hexagonal CuIr (P-6m2), lattice parameters set to CoCu values by DFT-PBE → N(E) within ~0.2 eV of E$_F$ 0.925 states/eV per atom, average Fermi velocity 3.784 10⁵ m/s
trigonal ordered Mg$_{0.5}$Cd$_{0.5}$Se (P3m1), lattice parameters set to MgZnSe$_2$ values by DFT (LDA) → single-crystal elastic constant C11 80.64 GPa, single-crystal elastic constant C12 100.5 GPa, single-crystal elastic constant C13 76.16 GPa, single-crystal elastic constant C33 109.8 GPa, single-crystal elastic constant C44 6.91 GPa